First-principles data

Task: estimate the transition-state theory on r2SCAN+rVV10 result for the reaction [C5H14NSi]* + HfCp2Me2 → Me* + [C5H14NSi]Hf(C5H5)2Me* (HfCp2Me2 = bis(cyclopentadienyl)dimethylhafnium) at a full inhibitor layer of (dimethylamino)trimethylsilane (bound by SiMe3(NMe2) → SiC5H14N* + ½ H2; 2.0 per nm²) on clean W(110) (10 Pa gas pressure, 1.48 nm² cell) (remark: not checked against measurements; from a constrained structure, not a true saddle; other bonds change too; with estimated vibrations).
Answer: log10 of the reverse rate constant in s⁻¹ at 250 °C -0.6